DFT results

According to r²SCAN, interstitial H near the interface of GeO2 on Ge(111) (5.8 Å into the amorphous GeO2 from interface 1, bonded to 1 O at charge +1, bonded to 1 O at charge -1) (remark: one site in one model; shallow levels aren't counted; includes a wider rearrangement of the stack; its depth differs with its charge) has a charge state of lowest formation energy over the whole Ge band gap of 1 e.